| Formula | Symmetry | System | Theory | Remark | Result |
|---|---|---|---|---|---|
| gaseous TaH2Cl3⁻ | - | doublet, anion of: trichlorodihydridotantalum | ωB97X-D3(BJ) | - | lowest Hirshfeld spin population on a single Cl atom 0.01; highest Hirshfeld atomic spin density on any Cl atom 0.08 |
| clean AlAs(110) | - | band of the skeletal bend at C bonded to As and three C (mixed with the C-C stretch of CH3 bonded to C; rock of CH3 bonded to C; the highest in wavenumber of 3 such; 2 modes per cell) at the reacting site after the step AsH2C(CH3)3(g) → AsHC(CH3)3* + H* (at two bonded surface atoms (bare Al and bare As)), cell area 1.4 nm² | DFT (PBEsol) | not checked against measurements; the product may have lower forms; rough, from few k-points | IR band intensity per simulation cell (sum over both field directions parallel to the surface) 6.9 km/mol |
| Mo | Im3̄m | hydrostatic tensile loading | DFT (r2SCAN) | past the first instability in r2SCAN | stiffness of the softest long-wavelength acoustic mode at 6% mean linear strain 54.7 GPa; stiffness of the softest long-wavelength acoustic mode at 8% mean linear strain 42.0 GPa; stiffness of the softest long-wavelength acoustic mode at 12% mean linear strain 20.6 GPa |
| B + H dissociation channel of the isolated BH molecule | - | - | ωB97M-V//ωB97X-D3(BJ) | not checked against measurements | bond cleavage energy at 0 K 3.54 eV |